First-principles data

r²SCAN with spin-orbit coupling predicts that cubic Tl₃VO₄ [I-43m, No. 217] has a spin splitting at the valence edge in r2SCAN of 0.000 meV, a split-off energy of the conduction edge in r2SCAN of 0.428 eV, a spin splitting at the conduction edge in r2SCAN of 0.000 meV, a Rashba coefficient of the conduction edge in r2SCAN of 0.00 eV Å and a valley splitting of the valence edge in r2SCAN of 0.000 meV.

r²SCAN with spin-orbit coupling gives rhombohedral Sr₃SnS₄ [R3m, No. 160] a spin splitting at the valence edge in r2SCAN of 27 meV, a Rashba coefficient of the valence edge in r2SCAN of 0.69 eV Å, a share of the valence edge's spins on one axis in r2SCAN of 50 %, an overall share of the valence edge's spins on one axis in r2SCAN of 50 % and a spin splitting at the conduction edge in r2SCAN of 113 meV.